r²SCAN with HSE06 band edges run on La3Cu3Sb4 (I-43d, No. 220), native La interstitial (remark: further charges may be stable) finished: unpaired electrons (charge +4) = 1
r²SCAN+rVV10 with HSE06 band edges run on Ga7AlSb8 (F-43m), Sb on Al's site (remark: further charges may be stable) finished: transition level above valence band (+2/+1) = 0.34 eV, transition level below conduction band (+2/+1) = 0.58 eV, transition level above valence band (+1/0) = 0.74 eV, transition level below conduction band (+1/0) = 0.19 eV
r²SCAN+rVV10 run on orthorhombic antiperovskite Ba3GeO, (001)-oriented surface, terminated by 2 Ba over Ba finished: surface energy = 0.6 J/m²
r²SCAN+rVV10 run on CoCr3Te8 (C2/m, No. 12) finished: layer work function = 5.41 eV, layer net moment = 7.58 μB per formula unit, layer thickness between outermost nuclei = 3.39 Å, layer strain when freed = -5.3 %, layer spacing in the crystal = 5.92 Å, shortest contact between layers = 3.64 Å